First-principles data

Calculations on MgB12C2 (Imma) with DFT-r2SCAN yield a static relative permittivity of 12.
Calculations on Ba2CrO5 (C2/m, no. 12) with DFT-r2SCAN yield a static relative permittivity of 12.